Simulation summary

[PET-OMAD-S (machine-learned potential)] Nb4Si3C (Pm-3m, no. 221) (remark: doubtful: the cell and its end members may not have kept one structure): enthalpy of mixing ΔH_mix from the Fm-3m end members NbC and NbSi = 263.5 meV atom⁻¹